DFT results

At the hybrid DFT (HSE06) level, the (100) surface of Ag₂S₃Si (space group P2₁/c) (Ag termination above S, from the bulk band edges) shows a CBM depth below vacuum of 3.63 eV.
According to hybrid DFT (HSE06), a chemically disordered alloy of BN₀.₉₂₃P₀.₀₇₇ (space group F4̄3m) has a theoretical band gap E_g of 4.14 eV.
According to r2SCAN+rVV10 with HSE06 band edges, Mo-site Mg (MgMo) in molybdenite (MoS₂) (space group P6₃/mmc) (remark: further charges may be stable) has a (0/1-) acceptor level above the valence band of 0.33 eV, a (0/1-) acceptor level below the conduction band of 1.14 eV, a (1-/2-) double acceptor level above the valence band of 0.88 eV and a (1-/2-) double acceptor level below the conduction band of 0.59 eV.
At the r2SCAN+rVV10 with HSE06 band edges level, a vacant As site (VAs) in AsCa₆PSb₂ (space group P2₁/c) shows an E_ZPL (electron capture, initial charge +2) of 0.93 eV, a lattice reorganization energy λ (e⁻ capture, initial q = +2) of 0.35 eV, a mean phonon energy of the q → q − 1 electron-capture transition with q = +2 of 22 meV, a Huang–Rhys factor S (lower bound, electron capture, q = +2) of 15.7, a classical CC-diagram barrier to nonradiative electron trapping by a defect of charge +2 of 0.24 eV and an emission maximum assuming radiative electron capture by a center of charge +2 of 0.58 eV.